compound  space group  system  theory  result
Mo3VN4  P-3m1, trigonal  -  DFT (LDA)  mean density of states in a window of roughly ±0.2 eV centred on E_F 0.412 states/eV per atom
ordered Hf0.5Zr0.5BiBr  -  freestanding sheet  LDA (VWN)  mean density of states in a window of roughly ±0.2 eV centred on E_F 0.521 states/eV per atom
PtCoNiAl  P4mm  -  DFT-PBEsol  mean density of states in a window of roughly ±0.2 eV centred on E_F 0.996 states/eV per atom; ⟨v_F⟩ 2.347 10⁵ m/s; spin polarisation of the electronic states near the Fermi level -45.38 %; highest spin magnetic moment among all atomic sites 1.323 μB
HfNbSe4  -  sheet, +1% uniaxial strain in its plane, at right angles to a shortest lattice vector  SCAN  mean density of states in a window of roughly ±0.2 eV centred on E_F 0.372 states/eV per atom